Computed values

According to r²SCAN, the N_O defect in a-In-Ga-Zn-O with a cation ratio of In:Ga:Zn = 3:1:2 (at an O site originally bonded to In at 2.08 Å, In at 2.16 Å, In at 2.20 Å, In at 2.28 Å) (remark: a learned potential made the glass; not checked against measurements, and a related check on crystals missed; one site in one model) has a (+/-) charge transition level above the VBM of 0.32 eV. At the transition-state theory on ωB97M(2)//PBE0-D3(BJ) level, the gas-phase reaction Se(OEt)2 + NH3 → Se(NH2)(OEt) + EtOH (remark: not checked against measurements; the barrier from the reactants' complex may be much higher) shows a log10(k′/s⁻¹), with k′ the pseudo-first-order rate constant at 100 Pa co-reactant and 200 °C of -13.8, a log10(k′/s⁻¹), with k′ the pseudo-first-order rate constant at 100 Pa co-reactant and 300 °C of -11.0 and a log10(k′/s⁻¹), with k′ the pseudo-first-order rate constant at 100 Pa co-reactant and 400 °C of -9.0. At the r2SCAN+rVV10 level, the ligand transfer F* + SiHCl(CH3)2 → Cl* + SiHF(CH3)2, which hands Cl to a top Al atom (originally bonded to 5 F) on amorphous AlF3 (1.39 nm² cell) (remark: this method missed its lab check on barriers; a higher saddle may lie on the way; one site of one small amorphous model; the barrier may be largely the molecule's release from another site) shows an E(TS) − E(adsorbed state) of 1.35 eV, a ΔE_TS (relative to the separated reactants) of 0.19 eV and a reverse barrier from the adsorbed products of 0.71 eV. According to DD-r2SCAN, P on Si's site next to a vacancy of O in alpha-quartz SiO2 (space group P3221) (net spin 1 μB at charge 0 and 0 μB at charge -1, in a metastable form at charge -1) has a (0/-) charge transition level above the VBM of 8.10 eV and a (0/-) charge transition level below the CBM of 2.48 eV. According to r2SCAN ΔSCF on HSE06 geometries, an O atom (bonded to 1 Al at 1.78 Å, 1 Ga at 1.86 Å and 1 In at 2.14 Å; 0.3 Å into the In0.5Ga0.5As from the interface) in a stack of Al2O3 on In0.5Ga0.5As(001) with cation termination (remark: atoms' shifts narrowly missed their lab check; one small model of the interface; the alloy is an ordered stand-in; includes this model's interface dipole) has an O 1s core-electron binding energy shift (ΔCEBE), with the a-Al2O3 interior average set to zero of -1.28 eV. According to PBE0-D3(BJ)/SMD//B3LYP-D4, the aqueous cleavage of the B-O bond of [B(OH)3-OSiH3]⁻ (a cluster model of borosilicate glass) by HF with H3O⁺ (3 further explicit waters, etchant at 1 mol/L, its parts already together, dissociative path) (remark: this method missed its lab check; the change with temperature is unreliable) has a log10 k (Eyring, per bond, k in s⁻¹, 80 °C, 1 M preassociated etchant) of 7.2. According to r²SCAN, the Σ5 (310)[001] symmetric tilt GB in CsCl-type NiAl with Ru on Al sites (1.29 solute atoms per nm²) (remark: not checked against measurements) has a segregation energy from the same sort of site in bulk NiAl (negative if bound) at the most stable site of -0.65 eV. At the transition-state theory on PBEsol level, a homoepitaxial Rh adatom on Rh(111) under 3% biaxial compressive strain (remark: not checked against measurements) shows a rate constant k_hop(25 °C) per path, easiest direction of 3.9e+09 s⁻¹, a rate constant k_hop(100 °C) per path, easiest direction of 1.4e+10 s⁻¹ and a rate constant k_hop(250 °C) per path, easiest direction of 5.7e+10 s⁻¹.